GGA-PBEsol gives Mg₂S₃Sn [P-3m1] a me* of 0.38 m_e.